We ran r2SCAN on Mn replacing Ga at the coherent twin interface with (111) twin plane in gallium(III) arsenide [F-43m] (a rotation twin, charge -1) and found that its Q_Bader(Mn), site nearest the fault plane is 0.95 e, its nearest-neighbor distance of Mn on the site nearest the fault plane is 2.491 angstrom, its Q_Bader(Mn), far from the fault is 0.95 e and its nearest-neighbor distance of Mn far from the fault is 2.486 angstrom. When one added water molecule (whole or as two hydroxyls) in amorphous In-Zn oxide (In:Zn = 1:3) (at a site beside a void where it rests at charge 0 as two hydroxyls, with O bonded to Zn at 2.01 Å, Zn at 2.04 Å, Zn at 2.06 Å, and O bonded to Zn at 2.04 Å, Zn at 2.08 Å, Zn at 2.09 Å, Fermi level at the conduction band minimum, against water vapour) is calculated with r2SCAN (remark: a learned potential made the glass; not checked against measurements, and a related check on crystals missed; without dispersion; one site in one model), the defect formation energy E^f[X^q] for q = 0 is -1.57 eV. We ran HSE06 on the Os_Zr defect in m-zirconium oxide (net spin 3 μB at charge +1 and 2 μB at charge 0) (remark: such barriers missed their lab check, and real ones can be far lower) and found that its Marcus electron-capture barrier, q = +1 is 0.83 eV. When CH2C(C)CCHCHC adsorbed on Ru(0001) is calculated with RPBE//rev-vdW-DF2 (remark: the same calculation in rev-vdW-DF2 missed its lab check), the E_form using CH4 gas and H2 gas as references is 9.26 eV.